MnP-type NiSi by r²SCAN+rVV10 → net spin moment 0.00 μ_B/atom